Calculated properties

We ran DFT-r2SCAN on Ba4Ta2WO12 in R3m (at 300 K) and found that its lattice thermal conductivity is 3.0 W/(m K), its isotopically pure lattice thermal conductivity is 3.0 W/(m K), its lattice thermal conductivity in 100 nm grains is 2.4 W/(m K), its lattice thermal diffusivity is 1.3 mm²/s, its isochoric heat capacity is 2.33 MJ/(m³ K) and its heat capacity weighted anharmonic linewidth percent of frequency is 2.4. When holes in ZnC4N2H4I2 in P21/m is calculated with HSE06 with spin–orbit coupling, the Seebeck coefficient at 900 K (doping 1e+18 per cm³) is 768 μV/K, the Seebeck coefficient at 900 K (doping 1e+19 per cm³) is 570 μV/K, the Seebeck coefficient at 900 K (doping 1e+20 per cm³) is 371 μV/K and the Seebeck coefficient at 900 K (doping 1e+21 per cm³) is 169 μV/K. We ran DFT-r2SCAN on NiSbSe in P213 and found that its calculated band gap with spin-orbit coupling is 0.00 eV. When Sn3As4 in P-43m is calculated with r2SCAN+rVV10, the vibrational free energy (50 K) is 26 meV/atom, the vibrational free energy (100 K) is 20 meV/atom, the vibrational free energy (200 K) is -4 meV/atom, the vibrational free energy (298 K) is -38 meV/atom, the vibrational free energy (600 K) is -189 meV/atom and the vibrational free energy (1000 K) is -448 meV/atom. We ran r2SCAN+U on rhombohedral CoAuO$_2$ in R$\bar{3}$m, #166 and found that its vibrational free energy (50 K) is 71 meV/atom, its vibrational free energy (100 K) is 70 meV/atom, its vibrational free energy (200 K) is 61 meV/atom, its vibrational free energy (298 K) is 45 meV/atom, its vibrational free energy (600 K) is -39 meV/atom and its vibrational free energy (1000 K) is -204 meV/atom. When Ba2NdRuO6 in C2/m is calculated with DFT-r2SCAN (remark: 4f levels left out), the energy above hull is 0.0 meV/atom, the density is 6.65 g/cm³ and the net moment without 4f moments is 0.00 μB per formula unit. We ran DFT-r2SCAN on K2Ti4O9 in C2/m (at 300 K) and found that its cubic forces at classical thermal displacements percent of harmonic is 15, its four phonon percent of heat carrying phonons scattering is 10 and its tunnelling percent of conductivity is 24. We ran PBEsol+U on triclinic SnV$_3$O$_8$ in P1, #1 (remark: without LO-TO splitting) and found that its top optical phonon is 765 cm-1.